## non-crystalline In-Zn oxide of metal composition In:Zn = 1:3, O atom (bonded to 2 In and 2 Zn at 1.99 to 2.43 Å), defect-free, quenched sample 5
r2SCAN with semicore states results
remark: such values missed their lab check; a learned potential made the glass
¹⁷O quadrupolar coupling constant C_Q: -1.95 MHz

## non-crystalline Ga-Zn oxide of metal composition Ga:Zn = 1:1, O atom (bonded to 1 Ga and 3 Zn; 3.15 Å from the defect) at interstitial H (charge +1; as a hydroxyl; nearest metals Zn at 2.3 Å, Zn at 2.3 Å, Ga at 2.4 Å, Zn at 2.5 Å and Ga at 3.0 Å)
r2SCAN results
remark: such values missed their lab check; a learned potential made the glass
¹⁷O quadrupolar coupling constant C_Q: 2.74 MHz
quadrupole asymmetry parameter η: 0.45

## non-crystalline In-Zn oxide of metal composition In:Zn = 1:1, O atom (bonded to 3 In at 2.08 to 2.16 Å), defect-free, quenched sample 7
LAK on r2SCAN geometries results
remark: such values missed their lab check; a learned potential made the glass
¹⁷O quadrupolar coupling constant C_Q: 3.90 MHz

## non-crystalline Ga-Zn oxide of metal composition Ga:Zn = 1:5, O atom (bonded to 2 Ga and 1 Zn; 3.60 Å from the defect) at an O vacancy (charge 0; the missing O was bonded to 2 Ga and 1 Zn; nearest metals Ga at 1.6 Å, Ga at 1.8 Å, Zn at 2.5 Å, Zn at 3.0 Å and Zn at 3.4 Å)
HSE06 on r2SCAN geometries results
remark: such values missed their lab check; a learned potential made the glass
¹⁷O quadrupolar coupling constant C_Q: 5.42 MHz